gas-phase dissociative electron attachment e⁻ + ZnCl(NMe2) → Zn(NMe2) + Cl⁻ by PBE0-D3(BJ)//ωB97X-D3(BJ) (remark: not checked against measurements) -> thermochemical threshold at 0 K 1.01 eV